Computed values

- hydroxylated α-cristobalite SiO₂(101) (4.9 OH/nm², single silanols), etch step (*O)3HfF + H2O(g) → (*O)2HfF(OH)···*OH (H2O adding across the Hf-O back bond; Hf in place of the reacting Si atom), 1.63 nm² cell: transition-state theory on HSE06-D3(BJ)//r²SCAN+rVV10 with a ωB97M-V cluster correction (remark: r2SCAN+rVV10 missed its lab check on barriers) log10 of the elementary-step rate per free surface site in s⁻¹ from the gas at p = 1 Torr and T = 250 °C 4.1, log10 of the elementary-step rate per free surface site in s⁻¹ from the gas at p = 1 Torr and T = 600 °C 3.4, common logarithm of the rate coefficient in s⁻¹ for crossing the barrier from the adsorbed state at 25 °C -0.9, common logarithm of the rate coefficient in s⁻¹ for crossing the barrier from the adsorbed state at 250 °C 5.1, common logarithm of the rate coefficient in s⁻¹ for crossing the barrier from the adsorbed state at 600 °C 8.4
- imidazole adsorbed on Mo(110), with half a layer of O in threefold hollows (2×1), coverage 0.89 per nm², reacted: split into C3H3N2 (on Mo) and H (on Mo), 1 C-H bond opened: vdW-DF2 (remark: not checked against measurements; other products may be lower) reactive adsorption energy E_ads vs. gas-phase adsorbate (more negative = stronger binding) -1.12 eV
- gaseous PEt2, name: diethylphosphorus: ωB97M-V without VV10//ωB97X-D3(BJ) μ 1.48 D
- Hf₀.₅Zr₀.₅O₂:Mg (Pca2₁, 3.12% cation-site substitution, 1.56% of O sites vacant for charge balance), (001) film at -3% biaxial strain, one quasi-random Zr16Hf15MgO63 cell, single domain, axis 1 the long one and 3 along the polarization as counted from fluorite: PBEsol (remark: not checked against measurements; functionals disagree widely) piezoelectric constant e33 -0.19 C/m2
- the gas-phase ion-pair formation e⁻ + BMe2I → BMe2⁺ + I⁻ + e⁻: ωB97M-V//ωB97X-D3(BJ) (remark: not checked against measurements) thermodynamic threshold (T = 0 K) 6.62 eV
- gaseous SiF3(NEt2), name: (diethylamino)trifluorosilane: ωB97M-V//ωB97X-D3(BJ) (remark: not checked against measurements; the ion is at best metastable; a dipole-bound anion wouldn't show in this basis) electron affinity E(optimized neutral) − E(optimized anion) -0.82 eV
- Al (space group Fm-3m), cleavage through a sheet of Mn on Al sites in the (111) plane, 3.63 Mn per nm² or 1 per 4 primitive cells of the plane, neutral cell, cut between atomic planes 2.30 Å apart: r2SCAN traction at a rigid opening displacement of 2.2 Å 2.50 GPa
- am-Ga₂O₃, Ga atom (neighbours O at 1.83, 1.83, 1.91, 2.06 and 2.12 Å; nearest metal Ga at 3.11 Å; 5.07 Å from the defect) at an O vacancy holding one H (charge 0; as H on metal; the missing O was bonded to 3 Ga; nearest metals Ga at 1.6 Å, Ga at 2.0 Å, Ga at 2.1 Å, Ga at 3.3 Å and Ga at 3.4 Å): r2SCAN (remark: not checked against measurements; a learned potential made the glass; this method's Ga and In couplings were 30 to 70% too small in two measured radicals; the isotropic part lacks core polarization; this form is never the stable one in HSE06) A_iso(⁶⁹Ga) 85.7 MHz, smallest-magnitude principal value of the ⁶⁹Ga hyperfine tensor 83.4 MHz, gallium-69 principal hyperfine parameter A of intermediate magnitude 83.7 MHz, principal value of A(⁶⁹Ga) with the largest magnitude 90.1 MHz